Computed values

zincblende zinc sulfide, F interstitial, at the energy minimum of the migration path; r2SCAN meta-GGA (remark: not checked against measurements); elastic dipole P at charge -1, Fermi level at the valence band maximum, with Pij = P δij (positive for expansion of the host): 3.4 eV
Ge (germanium), vanadium interstitial, at the energy minimum of the migration path; DFT (PBEsol) (remark: the same calculation in r2SCAN missed its lab check); elastic dipole P at charge +2, Fermi level at the valence band maximum, with Pij = P δij (positive for expansion of the host): 5.0 eV
rocksalt tantalum carbide (space group Fm-3m, #225), Mo substituting for Ta; r2SCAN meta-GGA (remark: not checked against measurements); elastic dipole P, with Pij = P δij (positive for expansion of the host): -2.6 eV
W (tungsten), substitutional Ta dopant; r2SCAN meta-GGA (remark: the same calculation in PBEsol missed its lab check); elastic dipole P, with Pij = P δij (positive for expansion of the host): 3.2 eV
Ag (silver), substitutional Ir dopant; DFT (PBEsol) (remark: this method missed its lab check); elastic dipole P, with Pij = P δij (positive for expansion of the host): -2.7 eV
B2 nickel monoaluminide, Co substituting for Al; DFT (PBEsol) (remark: not checked against measurements); elastic dipole P, with Pij = P δij (positive for expansion of the host): -3.2 eV
Cu (copper), substitutional Ag dopant; RPBE (remark: the same calculation in PBEsol missed its lab check); elastic dipole P, with Pij = P δij (positive for expansion of the host): 5.1 eV
bcc Fe (space group Im-3m), P on Fe's site; RPBE (remark: this method missed its lab check); elastic dipole P, with Pij = P δij (positive for expansion of the host): 0.8 eV
cubic diamond (carbon), substitutional Cu dopant, lowest formation energy configuration for each q; DD-r²SCAN; isotropic elastic dipole in charge state 0 (positive for lattice expansion): 26.1 eV
Pt (platinum), O interstitial, at the energy minimum of the migration path; RPBE (remark: the same calculation in PBEsol missed its lab check); elastic dipole P, with Pij = P δij (positive for expansion of the host): 19.1 eV
CaF2 (space group Fm-3m), interstitial Cu, in the lowest form on its migration path; HSE06 hybrid DFT (remark: not checked against measurements); elastic dipole P at charge +1, Fermi level at the valence band maximum, with Pij = P δij (positive for expansion of the host): 4.5 eV
L12 Al3Sc (space group Pm-3m), Ag on Sc's site; DFT (PBEsol) (remark: not checked against measurements); elastic dipole P, with Pij = P δij (positive for expansion of the host): 0.6 eV
GaP (gallium phosphide), Li substituting for Ga, lowest formation energy configuration for each q; HSE06 hybrid DFT (remark: not checked against measurements); elastic dipole P at charge -2, Fermi level at the valence band maximum, with Pij = P δij (positive for expansion of the host): -0.1 eV
GaAs (gallium arsenide), B substituting for As, lowest formation energy configuration for each q; DD-r²SCAN; elastic dipole P at charge -2, Fermi level at the valence band maximum, with Pij = P δij (positive for expansion of the host): -8.1 eV
MgO (magnesium oxide), Nb substituting for Mg, lowest formation energy configuration for each q; r2SCAN meta-GGA (remark: not checked against measurements); elastic dipole P at charge +3, Fermi level at the valence band maximum, with Pij = P δij (positive for expansion of the host): 12.8 eV
3C-silicon carbide, Mo substituting for Si, lowest formation energy configuration for each q; DD-r²SCAN (remark: not checked against measurements); elastic dipole P at charge +2, Fermi level at the valence band maximum, with Pij = P δij (positive for expansion of the host): 7.3 eV
Mo (molybdenum), substitutional Hf dopant; DFT (PBEsol) (remark: this method missed its lab check); elastic dipole P, with Pij = P δij (positive for expansion of the host): 6.8 eV
Rh (rhodium), substitutional Re dopant; RPBE (remark: the same calculation in PBEsol missed its lab check); elastic dipole P, with Pij = P δij (positive for expansion of the host): 0.8 eV
Al (space group Fm-3m), Ni on Al's site; DFT (PBEsol) (remark: this method missed its lab check); elastic dipole P, with Pij = P δij (positive for expansion of the host): -5.6 eV
rocksalt zirconium nitride, Mo substituting for Zr; DFT (PBEsol) (remark: not checked against measurements); elastic dipole P, with Pij = P δij (positive for expansion of the host): -6.7 eV
Si (silicon), substitutional Be dopant, lowest formation energy configuration for each q; r2SCAN meta-GGA; elastic dipole P at charge -2, Fermi level at the valence band maximum, with Pij = P δij (positive for expansion of the host): -4.5 eV
Ir (iridium), substitutional Rh dopant; RPBE (remark: the same calculation in PBEsol missed its lab check); elastic dipole P, with Pij = P δij (positive for expansion of the host): -0.9 eV
rocksalt titanium carbide (space group Fm-3m, #225), F substituting for C; r2SCAN meta-GGA (remark: not checked against measurements); elastic dipole P, with Pij = P δij (positive for expansion of the host): 4.8 eV
zinc-blende InP (space group F-43m), Na on In's site, in its lowest form at each charge; r2SCAN meta-GGA; elastic dipole P at charge -2, Fermi level at the valence band maximum, with Pij = P δij (positive for expansion of the host): 2.8 eV
AlAs (aluminum arsenide), As on the Al site, lowest formation energy configuration for each q; r2SCAN meta-GGA (remark: not checked against measurements); elastic dipole P at charge +2, Fermi level at the valence band maximum, with Pij = P δij (positive for expansion of the host): 1.4 eV
zincblende SiGe, vanadium substituting for Si, alloy with ordered site occupancies, energetically preferred defect structure taken separately for each charge; HSE06 hybrid DFT (remark: not checked against measurements); elastic dipole P at charge -1, Fermi level at the valence band maximum, with Pij = P δij (positive for expansion of the host): 3.9 eV
CsCl-type ruthenium aluminide, Au substituting for Ru; r2SCAN meta-GGA (remark: not checked against measurements); elastic dipole P, with Pij = P δij (positive for expansion of the host): 4.5 eV
BN (space group F-43m), S on N's site, in its lowest form at each charge; DD-r²SCAN (remark: not checked against measurements); elastic dipole P at charge +1, Fermi level at the valence band maximum, with Pij = P δij (positive for expansion of the host): 23.7 eV
NiSi2 (space group Fm-3m), Ag on Ni's site; RPBE (remark: not checked against measurements); elastic dipole P, with Pij = P δij (positive for expansion of the host): 13.6 eV
bcc tantalum, substitutional Al dopant; RPBE (remark: the same calculation in PBEsol missed its lab check); elastic dipole P, with Pij = P δij (positive for expansion of the host): -2.4 eV
Au (gold), substitutional Sn dopant; RPBE (remark: the same calculation in PBEsol missed its lab check); elastic dipole P, with Pij = P δij (positive for expansion of the host): 4.3 eV
Co (space group Fm-3m), Ir on Co's site; RPBE (remark: this method missed its lab check); elastic dipole P, with Pij = P δij (positive for expansion of the host): 5.3 eV